Computed values

| compound | case | method | min. Cr-C distance (centre to ligand) [angstrom] | longest Cr(center)–C(ligand) distance [angstrom] | Cr–P interatomic distance [angstrom] | narrowest C–Cr–C angle [degrees] | maximum bond angle θ(C-Cr-C) [degrees] | smallest angle subtended at chromium by its carbon and phosphorus neighbours [degrees] |
|---|---|---|---|---|---|---|---|---|
| gaseous Cr(CO)4(PMe3)⁻ | doublet, anion of: tetracarbonyl(trimethylphosphine)chromium | ωB97X-D3(BJ) | 1.800 | 1.860 | 2.256 | 91 | 155 | 87 |